formula  case  theory  remark  IR intensity per cell with the field normal to the surface [km/mol]
α-cristobalite SiO2(101) surface with 4.9 single silanol groups per nm²  band of the Hf-O stretch of O bonded to C and Hf (mixed with the rock of CH3 bonded to C; skeletal bend at CH bonded to two C and O; 2 modes per cell) at the reacting site after the step O-H* + Hf(OiPr)4 → O-Hf(OiPr)3* + iPrOH, lateral cell size 1.6 nm²  DFT (PBEsol)  not checked against measurements; another conformer than in r2SCAN+rVV10; the product may have lower forms  11